Simulation summary

Formula, System, Functional, Remark, Result
InP (F-43m) with Te on 3.7% of the P sites (7.3×10²⁰ cm⁻³), "periodic array of neutral dopants, at the undoped r2SCAN+rVV10 lattice, no spin-orbit coupling", HSE06 on r2SCAN geometries, this method missed its lab check; the sampled k-points may miss some valleys, "absorption-edge blueshift for the pristine host with as many added electrons and a uniform compensating background 1.085 eV; m*_opt (undoped host + jellium, same electron concentration) 0.271 m_0; unscreened Drude plasma energy with the dopants replaced by jellium at the same free-electron density 1.92 eV"
InP (F-43m) with Ge on 3.12% of the P sites (6.1×10²⁰ cm⁻³), "periodic array of neutral dopants, at the undoped r2SCAN+rVV10 lattice, no spin-orbit coupling", TASK on r2SCAN geometries, the same calculation in HSE06 missed its lab check, "ΔEBM (pristine host, rigid-band model, equal hole density) 0.329 eV; Drude effective mass for an equal density of holes in the rigid bands of the undoped host 0.497 m_0; unscreened plasma frequency ħω_p (rigid-band model of the undoped host, same hole density) 1.30 eV"
F-43m GaAs containing 3.4×10²⁰ cm⁻³ of Ge_Ga defects (1.56% of Ga sites), "regularly spaced neutral dopants, constrained to the pristine r2SCAN cell, no SO coupling", r2SCAN, the same calculation in HSE06 missed its lab check, "BM shift (undoped host, RBA, same electron density n) 0.667 eV; optical effective mass m*_opt from rigidly filling the undoped host's conduction band with as many electrons 0.176 m_0; unscreened plasma frequency ħω_p (rigid-band model of the undoped host, same electron density) 1.64 eV"
InGaZnO4 (R3m) with Ce on 25% of the Ga sites (3.1×10²¹ cm⁻³), "crystal with Ga and Zn in separate layers, periodic array of neutral dopants, at the undoped r2SCAN lattice, no spin-orbit coupling", TASK on r2SCAN geometries, "the same calculation in HSE06 missed its lab check; dopant states pin the Fermi level, so the carrier count is an estimate", "BM shift (undoped host, RBA, same electron density n) 0.666 eV; optical effective mass m*_opt from rigidly filling the undoped host's conduction band with as many electrons 0.361 m_0; unscreened plasma frequency ħω_p (rigid-band model of the undoped host, same electron density) 1.28 eV"